compound  system  theory  remark  thermochemical threshold energy at 0 K [eV]
e + YOF → O + YF+ + 2e (dissociative ionization, gas phase)  -  PBE0-D3(BJ)//ωB97X-D3(BJ)  not checked against measurements  12.70
the gas-phase dissociative ionization e⁻ + CF3CH2CHF2 → CF3CH2CHF⁺ + F + 2 e⁻  parent molecule: 1,1,1,3,3-pentafluoropropane  B2GP-PLYP-D3(BJ)//ωB97X-D3(BJ)  this method's mean absolute error is over its lab check's limit  13.49